First-principles data

Compound  Space group  System  Theory  Remark  Substitution energy E_sub [eV]
Ti2ZrMoC4  R3m  Lu substituting for Zr, 1 in 4  GGA-PBEsol  -  0.86
cinnabar-type HgSe  P3221  Mo substituting for Hg, 1 in 12  mBEEF  doubtful: it includes the strain energy of another functional's geometry  1.57
La3Pd4Ge4  C2/m  Bi substituting for Ge (5-fold site), 1 in 12  PET-OMat-S (machine-learned potential)  -  0.72
ordered GaAs₀.₇₅Sb₀.₂₅  No. 121  substitutional Pb on the Ga site, 1 in 20  HSE  doubtful: it includes the strain energy of another functional's geometry  1.98
In7 P6 Sb1  No. 8  substitutional Mg on the In site (site 5 of 7), 1 in 21  r2SCAN+rVV10  doubtful: it includes the strain energy of another functional's geometry  -0.37
rock-salt ScS  No. 225  substitutional Nb on the Sc site, 1 in 16  r2SCAN+rVV10  doubtful  2.89
trirutile MgTa₂O₆  -  substitutional Ru on the Ta site, 1 in 8  GGA-PBEsol  -  7.47
Ag1 Au7 In6 Sn2  No. 25  substitutional Zn on the Sn site (next to 2 Ag and 5 Au), 1 in 4  HSE  -  -0.09
Hf2ZrIrAu2Al3  Amm2  Na substituting for Zr, 1 in 4  optB86b-vdW  doubtful: it includes the strain energy of another functional's geometry  2.09
ordered YAs₀.₅Sb₀.₅  No. 166  substitutional Pb on the Y site, 1 in 14  HSE  doubtful: it includes the strain energy of another functional's geometry  4.02
hexagonal close-packed Al  -  substitutional As, 1 in 36  PET-MAD-S 1.6 (machine-learned potential)  -  0.67
Al3 As2 P1  No. 186  substitutional Ge on the As site (site 1 of 2), 1 in 16  r2SCAN+D3(BJ)-ATM  -  2.11
TiSi2C3  P3m1  Ga substituting for Ti, 1 in 9  HSE  doubtful: it includes the strain energy of another functional's geometry  2.78
layered perovskite Sr2RuO4  I4/mmm  Na substituting for Sr, 1 in 10  vdW-DF2  doubtful: it includes the strain energy of another functional's geometry  3.27
C2 N2 Nb1 Zr3  No. 166  substitutional W on the Nb site, 1 in 4  r²SCAN  -  1.54
Ir4 Si1 Zn3  No. 139  substitutional In on the Zn site (14-fold site), 1 in 12  GGA-PBEsol  doubtful  0.51
As5 Ga2 In4 P1  No. 25  substitutional Sb on the As site (site 3 of 5), 1 in 10  GGA-PBEsol  -  0.50
Sn2S3Te  P3m1  Al substituting for Sn (next to 3 S and 3 Te), 1 in 8  r2SCAN+D3(BJ)  -  -1.51
Pd1 S6 Ta2  No. 12  substitutional C on the S site (site 3 of 3), 1 in 18  r2SCAN+D3(BJ)  -  4.14
Hf1 Pd1  No. 63  substitutional Pt on the Pd site, 1 in 12  MACE-MPA-0 (machine-learned potential)  -  -0.96
Mg1 P3 Rh4 Y2  No. 21  substitutional Sb on the P site (8-fold site), 1 in 9  r2SCAN+SOC  doubtful: it includes the strain energy of another functional's geometry  0.40
Ti5Ge3  P63/mcm  Pb substituting for Ge, 1 in 12  r²SCAN  -  2.10
Ca1 O4 Ti2  No. 63  substitutional Mg on the Ca site, 1 in 6  PET-MAD-S 1.6 (machine-learned potential)  -  1.40
Sb6S2Te7  C2/m  I substituting for Te (site 2 of 4), 1 in 21  GGA-PBEsol  -  -0.11